DFT results

In experiments on CuInS2 (chalcopyrite, I-42d), the electron affinity is 4.04 eV.
Task: estimate the r2SCAN result for the (11-20) rhombohedral CuInS2 surface [R3m] (9.7 Å film).
Answer: electron affinity χ 4.49 eV

Task: estimate the LDA result for a (001) film of Sc3Se (about 8 Å thick).
Answer: near-Fermi-level density of states (DOS, window half-width ≈ 0.2 eV) 1.281 states/eV per atom

Q: What does r2SCAN give for monoclinic V2W2BC3 [Cm]?
A: The calculated bandgap is 0.00 eV.

Task: estimate the r2SCAN result for hexagonal SrCaPt6Ga4 [P6/mmm].
Answer: elastic constant C44 63.27 GPa, mixing energy relative to SrPt3Ga2 and CaPt3Ga2 in the P6/mmm structure 1.046 meV atom⁻¹, Hill-averaged Poisson ratio 0.288, isotropic aggregate VP 4.475 km s⁻¹, polycrystalline shear wave velocity 2.440 km s⁻¹ and elastic Debye temperature θD 308.8 K